Q: What does SevenNet-l3i5+D3(BJ) (machine-learned potential) give for Hg3CdTe4 [P-43m]?
A: The highest Γ-point phonon frequency of the simulation cell is 145.1 cm^-1 and the formation energy referenced to the F-43m phases of HgTe and CdTe is 2.429 meV/atom.

Q: What does PET-MAD-S 1.6 (machine-learned potential) give for V2WC3 [P-62c]?
A: The enthalpy of formation is -0.3 eV per atom.

Q: What does LDA give for neutral interstitial O (O_i) in K3ClI2 [C2/m] (biaxially strained by +2.4% in the (11-20) plane (ordered-cell indices), supercell of 24 atoms, chemical potentials of the pure elements) (remark: doubtful: it includes the strain energy of another functional's geometry)?
A: The ΔEf is 0.1 eV.

Task: estimate the HSE06@PBE result for a sheet of In2TeSe [C2/m] (1 layer).
Answer: VBM depth below vacuum 5.5 eV

Task: estimate the PBEsol+D3(BJ) result for a sheet of 4H-CdI2 [P63mc] (3 layers).
Answer: electron effective mass 0.44 m0

Q: What does PBEsol give for the (100) surface of Si3C2Ge [Imm2] (9.6 Å film)?
A: The surface formation energy is 1.5 J/m2.

Task: estimate the PBEsol result for the neutral O vacancy (V_O) in NaOH [Pbcm] (24 atoms per supercell, pure elements as reference).
Answer: ΔEf 3.8 eV

Q: What does PBEsol give for a (010) film of NiFeB2 (thickness t ≈ 7 Å (ordered-cell indices), Mn substitution at the outermost Fe sites)?
A: The net magnetization is 0.4 μB per atom.

Task: estimate the r2SCAN result for W2TaCN2 [Cm] (remark: doubtful: it includes the strain energy of another functional's geometry).
Answer: enthalpy of formation -0.6 eV per atom

Task: estimate the HSE06 result for a sheet of SnGeCr2Te6.
Answer: largest atomic spin magnetic moment 3.247 μB

Q: What does PBEsol give for a Nb-on-Cr substitution (Nb_Cr) in Cr2WP3 [P-6m2] (on 1 of 8 sublattice sites)?
A: The lattice constant a is 3.131 Å, the lattice constant c is 9.214 Å, the mean distance between the dopant and its 6 nearest neighbours is 2.420 Å and the atomic volume change ΔΩ/Ω0 is 2.528 %.

Task: estimate the r2SCAN+rVV10 result for NiSi [Pmmn].
Answer: DOS near EF (about ±0.4 eV) 0.257 states/eV per atom

Task: estimate the LDA result for a (11-20)-oriented GeSi3 surface [P3m1] (d_slab = 9.6 Å, hydrogen termination).
Answer: VBM depth below vacuum 4.8 eV

Task: estimate the rSCAN result for Ti2CN [R-3m].
Answer: DOS near EF (about ±0.4 eV) 0.307 states/eV per atom

Task: estimate the PBE0 result for AlVLi2O4 [Pmmn] (remark: doubtful).
Answer: calculated max. energy gap near EF 3.457 eV

Q: What does PBEsol give for the neutral K vacancy (V_K) in NbTaK2O6 [P4/mmm] (30-atom supercell)?
A: The mean radial displacement of the defect's first coordination shell (positive outward) is 0.022 Å and the largest host-atom relaxation distance is 0.086 Å.

Q: What does PBE give for a (100) film of Pd2CaAs2 (thickness t ≈ 9 Å (ordered-cell indices), Si substitution at the outermost As sites) (remark: doubtful)?
A: The DOS near EF (about ±0.2 eV) is 0.601 states/eV per atom.

Q: What does PET-MAD-S 1.6 (machine-learned potential) give for Al2Mg3S6 [Pnnm]?
A: The enthalpy of formation is -1.5 eV per atom.

Q: What does r2SCAN give for TaC [F-43m]?
A: The DOS near EF (about ±0.2 eV) is 0.318 states/eV per atom and the ⟨vF⟩ is 7.637 10⁵ m/s.

Task: estimate the PBEsol result for AlFeLa2O6 [R-3].
Answer: largest atomic spin magnetic moment 0.880 μB

Q: What does r2SCAN+rVV10 give for a sheet of Ge2SbScSe5 [P3m1] (1 monolayer)?
A: The calculated Eg is 0.9 eV.

Q: What does MACE-MPA-0 (machine-learned potential) give for the neutral Ga vacancy (V_Ga) (site 1 of 2) in AlGa2As3 [P3m1] (24 atoms per supercell, pure elements as reference)?
A: The ΔEf is 2.6 eV.

Task: estimate the PBEsol result for a neutral Zr antisite on the Ru site (Zr_Ru) in B2 RuZr (32-atom supercell).
Answer: DOS near EF (about ±0.4 eV) 0.496 states/eV per atom

Task: estimate the PBE result for TaMoCN [P3m1].
Answer: lattice constant a 2.948 Å and lattice constant c 11.48 Å